{"compound": "copper silver oxide Cu₃AgO₄", "space_group": "Cmmm, No. 65", "method": "MACE-MPA-0 (machine-learned potential)", "shear modulus (Hill average) [GPa]": 20.28, "Young's modulus (Hill average) [GPa]": 57.59, "highest zone-centre vibration of the computed cell [cm⁻¹]": 539.8, "energy relative to the Fmmm order [meV/atom]": 16.66, "Poisson's ratio (Hill average)": 0.420, "longitudinal speed of sound in a polycrystal [km/s]": 4.855}
{"compound": "magnesium carbide MgC₂", "space_group": "P4₂/mnm, No. 136", "method": "DFT-PBEsol", "hole mass (harmonic mean over directions) [m_e]": 1.418}